Computed values

Within DFT-r2SCAN, Ca-Nb co-doped wurtzite GaN with 25% Ca and 12.5% Nb on the cation sites (stress-free, one quasi-random Ga30Ca12Nb6N48 cell, uniform polarization reversal through the layered hexagonal structure) (remark: not checked against measurements) is found to have a switching barrier of 225.9 meV per formula unit, an energy of the reversed state relative to the start, with the dopants left in place of 13.2 meV per formula unit and a spontaneous polarization (half the charge switched along c) of 116.3 μC/cm².
Within DFT-PBEsol, Zn-Ti co-doped wurtzite Al₀.₆₇Sc₀.₃₃N with 2.08% Zn and 2.08% Ti on the cation sites (stress-free, one quasi-random Al30Sc16TiZnN48 cell, uniform polarization reversal through the layered hexagonal structure) (remark: not checked against measurements) is found to have a switching barrier of 44.5 meV per formula unit, an energy of the reversed state relative to the start, with the dopants left in place of 7.3 meV per formula unit and a spontaneous polarization (half the charge switched along c) of 106.5 μC/cm².
Within HSE06 on r2SCAN+rVV10 geometries, polar orthorhombic (Pca21) HfO2 with Sc on 6.25% of the cation sites and compensating vacancies on 1.56% of the O sites ((001) film at -2% biaxial strain, one quasi-random Hf30Sc2O63 cell, uniform polarization reversal with oxygen crossing the cation planes, through Pbcm) (remark: not checked against measurements) is found to have a switching barrier of 164.1 meV per formula unit.
orthorhombic (oIII, Pca2_1) HfO₂ with 3.12% of its oxygen sites left vacant without charge compensation ((001) film at +2% biaxial strain, Hf32O62 cell, uniform polarization reversal with the polar and spacer layers swapping roles) was studied in DFT-PBEsol (remark: not checked against measurements), where its switching barrier equals 32.1 meV per formula unit, its energy of the reversed state relative to the start, with the dopants left in place equals 16.4 meV per formula unit and its spontaneous polarization (half the charge switched along c) equals 48.4 μC/cm².
cation–anion codoped Pca2₁ ZrO₂ (Gd on 12.5% of cation sites, F on 6.25% of anion sites) (stress-free, one quasi-random Zr28Gd4O60F4 cell, uniform polarization reversal with the polar and spacer layers swapping roles) was studied in DFT-PBEsol (remark: not checked against measurements), where its switching barrier equals 78.3 meV per formula unit, its energy of the reversed state relative to the start, with the dopants left in place equals 66.8 meV per formula unit and its spontaneous polarization (half the charge switched along c) equals 48.7 μC/cm².
polar orthorhombic (Pca21) Hf0.5Zr0.5O2 with Y on 12.5% of the cation sites and Mo on 6.25% of the cation sites (stress-free, one quasi-random Hf13Zr13Y4Mo2O64 cell, lowest unconstrained path found for polarization reversal in 32 formula units) was studied in r2SCAN+rVV10 (remark: not checked against measurements; the saddle is unconfirmed), where its switching barrier equals 18.8 meV per formula unit.
Within r2SCAN+rVV10, Zn-Si co-doped wurtzite GaN with 8.33% Zn and 8.33% Si on the cation sites ((0001) film at 0% biaxial strain, one quasi-random Ga40Zn4Si4N48 cell, lowest unconstrained path found for polarization reversal in 48 formula units) (remark: not checked against measurements) is found to have a switching barrier of 109.3 meV per formula unit.
Be-doped polar orthorhombic HfO₂ (Pca2₁) with Be on 3.12% of cation sites and charge-compensating vacancies on 1.56% of O sites ((001) film at -2% biaxial strain, one quasi-random Hf31BeO63 cell, uniform polarization reversal through the tetragonal structure) was studied in HSE06 on r2SCAN+rVV10 geometries (remark: not checked against measurements; the tetragonal structure is distorted), where its switching barrier equals 53.4 meV per formula unit.
Within DFT-PBEsol, Mg-Mo co-doped wurtzite AlN with 6.25% Mg and 2.08% Mo on the cation sites (stress-free, one quasi-random Al44Mg3MoN48 cell, uniform polarization reversal through the layered hexagonal structure) (remark: not checked against measurements) is found to have a switching barrier of 149.7 meV per formula unit, an energy of the reversed state relative to the start, with the dopants left in place of -4.9 meV per formula unit and a spontaneous polarization (half the charge switched along c) of 130.7 μC/cm².
Within DFT (LDA), Zn-Hf co-doped wurtzite AlN with 16.7% Zn and 16.7% Hf on the cation sites ((0001) film at -2% biaxial strain, one quasi-random Al32Zn8Hf8N48 cell, uniform polarization reversal through the layered hexagonal structure) (remark: not checked against measurements) is found to have a switching barrier of 432.9 meV per formula unit, an energy of the reversed state relative to the start, with the dopants left in place of -8.2 meV per formula unit and a spontaneous polarization (half the charge switched along c) of 133.3 μC/cm².
Within HSE06 on r2SCAN+rVV10 geometries, wurtzite ZnO alloyed with Ca at 8.33% of the cation sites ((0001) film at -2% biaxial strain, one quasi-random Zn44Ca4O48 cell, lowest unconstrained path found for polarization reversal in 48 formula units) (remark: not checked against measurements) is found to have a switching barrier of 51.9 meV per formula unit.
Within DFT-PBEsol, Mg-Ge co-doped wurtzite GaN with 4.17% Mg and 4.17% Ge on the cation sites (stress-free, one quasi-random Ga44Mg2Ge2N48 cell, uniform polarization reversal through the layered hexagonal structure) (remark: not checked against measurements) is found to have a switching barrier of 446.3 meV per formula unit, an energy of the reversed state relative to the start, with the dopants left in place of 0.5 meV per formula unit and a spontaneous polarization (half the charge switched along c) of 133.3 μC/cm².
La-doped polar orthorhombic (Pca2_1) Hf₀.₅Zr₀.₅O₂ with La on 6.25% of cation sites, compensating vacancies on 1.56% and uncompensated vacancies on 3.12% of the O sites (stress-free, one quasi-random Hf15Zr15La2O61 cell, uniform polarization reversal with oxygen crossing the cation planes, through Pbcm) was studied in DFT-PBEsol (remark: not checked against measurements), where its switching barrier equals 122.3 meV per formula unit, its energy of the reversed state relative to the start, with the dopants left in place equals 10.0 meV per formula unit and its spontaneous polarization (half the charge switched along c) equals 63.3 μC/cm².
polar orthorhombic (Pca21) HfO2 with Ba on 6.25% of the cation sites and compensating vacancies on 3.12% of the O sites ((111) film at 0% biaxial strain, one quasi-random Hf30Ba2O62 cell, uniform polarization reversal with oxygen crossing the cation planes, through Pbcm) was studied in DFT (LDA) (remark: not checked against measurements), where its switching barrier equals 136.5 meV per formula unit, its energy of the reversed state relative to the start, with the dopants left in place equals 0.0 meV per formula unit and its spontaneous polarization (half the charge switched along c) equals 61.0 μC/cm².
Within DFT-r2SCAN, wurtzite ZnO with Ce on 2.08% of the cation sites and compensating vacancies on 2.08% of the cation sites (stress-free, one quasi-random Zn46CeO48 cell, lowest unconstrained path found for polarization reversal in 48 formula units) (remark: not checked against measurements) is found to have a switching barrier of 54.9 meV per formula unit.
Within r2SCAN+rVV10, Gd-doped polar orthorhombic HfO₂ (Pca2₁) with Gd on 6.25% of cation sites and charge-compensating vacancies on 1.56% of O sites ((111) film at +2% biaxial strain, one quasi-random Hf30Gd2O63 cell, lowest unconstrained path found for polarization reversal in 32 formula units) (remark: not checked against measurements) is found to have a switching barrier of 32.5 meV per formula unit.
Within HSE06 on r2SCAN+rVV10 geometries, Ga-Lu co-doped wurtzite AlN with 12.5% Ga and 12.5% Lu on the cation sites (stress-free, one quasi-random Al36Ga6Lu6N48 cell, uniform polarization reversal through the layered hexagonal structure) (remark: not checked against measurements) is found to have a switching barrier of 230.2 meV per formula unit.
Within r2SCAN+rVV10, Hf-doped wurtzite Al₀.₇₅Sc₀.₂₅N with Hf on 6.25% of cation sites and charge-compensating vacancies on 2.08% of cation sites ((0001) film at -3% biaxial strain, one quasi-random Al32Sc12Hf3N48 cell, lowest unconstrained path found for polarization reversal in 48 formula units) (remark: not checked against measurements) is found to have a switching barrier of 78.3 meV per formula unit.
Within DFT (LDA), Mg-Si co-doped wurtzite AlN with 16.7% Mg and 16.7% Si on the cation sites ((0001) film at +3% biaxial strain, one quasi-random Al32Mg8Si8N48 cell, lowest unconstrained path found for polarization reversal in 48 formula units) (remark: not checked against measurements) is found to have a switching barrier of 72.8 meV per formula unit.
Eu-doped polar orthorhombic ZrO₂ (Pca2₁) with Eu on 6.25% of cation sites and charge-compensating vacancies on 1.56% of O sites (stress-free, one quasi-random Zr30Eu2O63 cell, uniform polarization reversal with oxygen crossing the cation planes, through Pbcm) was studied in r2SCAN+rVV10 (remark: not checked against measurements), where its switching barrier equals 144.1 meV per formula unit, its energy of the reversed state relative to the start, with the dopants left in place equals 17.9 meV per formula unit and its spontaneous polarization (half the charge switched along c) equals 67.9 μC/cm².
Within DFT-PBEsol, polar orthorhombic (Pca21) HfO₂ with Mg on 3.12% of the cation sites and Ta on 6.25% of the cation sites (stress-free, one quasi-random Hf29Ta2MgO64 cell, uniform polarization reversal with oxygen crossing the cation planes, through Pbcm) (remark: not checked against measurements) is found to have a switching barrier of 164.9 meV per formula unit, an energy of the reversed state relative to the start, with the dopants left in place of -1.1 meV per formula unit and a spontaneous polarization (half the charge switched along c) of 68.4 μC/cm².
Within DFT (LDA), polar orthorhombic (Pca21) HfO2 with Sn on 6.25% of the cation sites ((001) film at -2% biaxial strain, one quasi-random Hf30Sn2O64 cell, lowest unconstrained path found for polarization reversal in 32 formula units) (remark: not checked against measurements; the path passes a structure below both polar states) is found to have a switching barrier of 34.3 meV per formula unit.
Ti-doped polar orthorhombic ZrO₂ (Pca2₁) with Ti on 12.5% of cation sites ((001) film at +2% biaxial strain, one quasi-random Zr28Ti4O64 cell, uniform polarization reversal with oxygen crossing the cation planes, through Pbcm) was studied in DFT (LDA) (remark: not checked against measurements), where its switching barrier equals 114.3 meV per formula unit, its energy of the reversed state relative to the start, with the dopants left in place equals 1.1 meV per formula unit and its spontaneous polarization (half the charge switched along c) equals 75.5 μC/cm².
Within HSE06 on r2SCAN+rVV10 geometries, Pca2₁ Hf₀.₅Zr₀.₅O₂ ((011) film at 0% biaxial strain, one quasi-random Hf16Zr16O64 cell, uniform polarization reversal through the tetragonal structure) (remark: not checked against measurements) is found to have a switching barrier of 61.0 meV per formula unit.